Simulation summary

Q: What does r²SCAN give for BaNi<sub>2</sub>Al<sub>3</sub> [Cmcm]?
A: The permittivity at 633 nm (ε1) is 0.29 and the permittivity at 633 nm (ε2) is 15.

Q: What does r²SCAN give for BaAg<sub>2</sub>Si<sub>2</sub> [P4/nmm]?
A: The permittivity at 633 nm (ε1) is -6.5 and the permittivity at 633 nm (ε2) is 9.6.

Q: What does r²SCAN give for BaAg<sub>2</sub>In<sub>4</sub> [Cmmm]?
A: The permittivity at 633 nm (ε1) is -18 and the permittivity at 633 nm (ε2) is 22.

Q: What does r²SCAN give for Hf<sub>3</sub>ZrIr<sub>12</sub> [P4/mmm]?
A: The permittivity at 633 nm (ε1) is 3.1 and the permittivity at 633 nm (ε2) is 22.

Q: What does r2SCAN+rVV10 give for BaSr<sub>3</sub>Cu<sub>4</sub> [P3m1]?
A: The permittivity at 633 nm (ε1) is -9.9 and the permittivity at 633 nm (ε2) is 7.4.

Q: What does r²SCAN give for Hf<sub>4</sub>Rh<sub>3</sub>Zn [I4/mmm]?
A: The permittivity at 633 nm (ε1) is -2.9 and the permittivity at 633 nm (ε2) is 13.

Q: What does r²SCAN give for Ru<sub>3</sub>RhAl<sub>4</sub> [I4/mmm]?
A: The permittivity at 633 nm (ε1) is -0.25 and the permittivity at 633 nm (ε2) is 5.5.

Q: What does r²SCAN give for LaNi<sub>2</sub>Zn<sub>4</sub> [P4<sub>2</sub>/mnm]?
A: The permittivity at 633 nm (ε1) is -4.5 and the permittivity at 633 nm (ε2) is 22.